Simulation summary

1. rhombohedral NiSnB2O6 (10-14) (R-3, #148): r²SCAN+U surface energy 1.05 J/m2
2. hexagonal Ta2Hf (11-23) (P63/mmc, #194): DFT-r2SCAN surface energy 2.29 J/m2